Calculated properties

WMoGe4 in P4/mmm, (110) surface, 11.7 Å film by r²SCAN+SOC (remark: doubtful: it includes the strain energy of another functional's geometry) → surface energy 1.82 J/m²
palladium telluride (Pd2Te) in I4/mmm, no. 139, (0 0 1) facet, d_slab = 16.5 Å by DFT (r2SCAN) → surface energy 1.13 J/m²
intermetallic MoNi2Cu(1 1 0) surface in P4/mmm, no. 123, d_slab = 7.3 Å by DFT (PBEsol) → surface energy 2.63 J/m²
AgBiF4 in P4/mmm, (101) surface, 13.0 Å film by DFT (r2SCAN) → surface energy 0.34 J/m²
intermetallic CaMgYZn(1 1 0) surface in P4mm, no. 99, d_slab = 5.0 Å by DFT (r2SCAN) → surface energy 0.81 J/m²
scandium gallium nitride (Sc3GaN4) in C2/m, no. 12, (0 1 0) facet, d_slab = 6.2 Å by DFT (PBEsol) → surface energy 2.43 J/m²
HfPtNiZn in I-4m2, (100) surface, 7.9 Å film by hybrid DFT (HSE06) (remark: doubtful: it includes the strain energy of another functional's geometry) → surface energy 1.92 J/m²
intermetallic Zr3Fe2Ir(1 1 0) surface in P4/mmm, no. 123, d_slab = 6.8 Å by hybrid DFT (HSE06) (remark: doubtful: it includes the strain energy of another functional's geometry) → surface energy 1.55 J/m²
CaSnO3 in R-3, (11-20) surface, 11.0 Å film by MACE-MPA-0 (machine-learned potential) → surface energy 1.14 J/m²
intermetallic SrNiCu2(11-20) surface in R3m, no. 160, d_slab = 8.2 Å by DFT (PBEsol) → surface energy 1.22 J/m²
intermetallic SrCuBi(11-20) surface in R3m, no. 160, d_slab = 4.6 Å by PET-OMat-S (machine-learned potential) → surface energy 0.44 J/m²
intermetallic Pd8AuSn6(0001) surface in R-3, no. 148, d_slab = 10.9 Å by PET-OMat-S (machine-learned potential) → surface energy 0.48 J/m²
Pd2Au2Al in I4/mmm, (110) surface, 8.2 Å film by DFT (r2SCAN) → surface energy 1.29 J/m²
hafnium zirconium carbide (HfZr4C4) in I4/m, no. 87, (0 0 1) facet, d_slab = 9.3 Å by hybrid DFT (HSE06) (remark: doubtful: it includes the strain energy of another functional's geometry) → surface energy 1.76 J/m²
strontium platinum oxide (SrPtO3) in Cmcm, no. 63, (1 1 0) facet, d_slab = 6.1 Å by MACE-MPA-0 (machine-learned potential) → surface energy 1.13 J/m²
La3Co2Ge4 in C2/m, (010) surface, 6.2 Å film by HISS (remark: doubtful: it includes the strain energy of another functional's geometry) → surface energy 1.41 J/m²
molybdenum iridium nickel germanide (Mo2IrNiGe2) in P-4m2, no. 115, (0 0 1) facet, d_slab = 6.3 Å by DFT (r2SCAN) → surface energy 1.42 J/m²
strontium cadmium oxide (Sr2CdO3) in P-3m1, no. 164, (10-10) facet, d_slab = 15.4 Å by r²SCAN+rVV10 (remark: doubtful: the cells may differ in a second way, such as a distortion that only some of them made, so their differences needn't come from the stated change) → surface energy 1.58 J/m²
intermetallic YTi2Rh2(1 0 0) surface in I4/mmm, no. 139, d_slab = 4.2 Å by DFT (r2SCAN) → surface energy 1.71 J/m²
intermetallic IrPt2Sn4(11-20) surface in R-3m, no. 166, d_slab = 10.6 Å by PET-OMat-S (machine-learned potential) → surface energy 0.88 J/m²
intermetallic YAu6Al(0 1 0) surface in C2/m, no. 12, d_slab = 4.3 Å by DFT (r2SCAN) → surface energy 0.90 J/m²
intermetallic LuPb2(1 0 0) surface in I4/mmm, no. 139, d_slab = 9.6 Å by HISS (remark: doubtful: it includes the strain energy of another functional's geometry) → surface energy 0.78 J/m²
GaAlAsSb in Pmm2, (010) surface, 10.5 Å film by SevenNet-l3i5 (machine-learned potential) → surface energy 0.49 J/m²
BaRuPF(1 0 1) surface in P4/nmm, no. 129, d_slab = 11.2 Å by DFT (PBEsol) → surface energy 1.04 J/m²